First-principles data

| Crystal | Space group | Case | Method | Cleavage energy E_cl [meV Å⁻²] | Isotropic part of the surface stress tensor (positive for tension) [N/m] |
|---|---|---|---|---|---|
| (001) niobium trisulfide-I surface | - | 2 S termination above 2 S and Nb | r2SCAN+rVV10 | 21.4 | 0.0 |
| (001) Ag1 Bi2 F12 surface | P-1 | F termination above F and BiF | r2SCAN+rVV10 | 20.3 | 0.0 |
| (0001) Mo2 O8 W1 surface | P-3m1 | O termination above Mo | r2SCAN+rVV10 | 37.7 | -0.3 |
| (0001) Bi1 Sb3 Te6 surface | R-3m | 4 Te termination above BiSb3 | r2SCAN+rVV10 | 20.5 | 0.2 |